| Compound | Case | Functional | Electron affinity [eV] |
|---|---|---|---|
| lead(II) oxide (PbO) | nanosheet, +1.5% in-plane uniaxial strain perpendicular to the shortest lattice vector | HSE06@PBE | 1.9 |
| In$_{3}$GaSe$_{3}$S | nanosheet | GGA-PBE | 4.1 |